Calculated properties

| Crystal | Symmetry | System | Functional | Remark | Maximum zone-center phonon frequency (no LO-TO splitting) [cm-1] |
|---|---|---|---|---|---|
| tetragonal Ag2 Cd1 Si1 Te4 | I-42m, No. 121 | - | PBEsol | without LO-TO splitting | 343 |
| rock-salt TaC | Fm-3m | -1.5% biaxial strain in the (110) plane | HSE06 | without LO-TO splitting | 623 |
| triclinic N1 O1 S2 | P-1, No. 2 | pressurized to 4 GPa | r²SCAN+D3(BJ) | without LO-TO splitting | 1192 |
| orthorhombic Al2 Co3 Ge2 | Immm, No. 71 | -1% (100) biaxial strain | r2SCAN | without LO-TO splitting | 406 |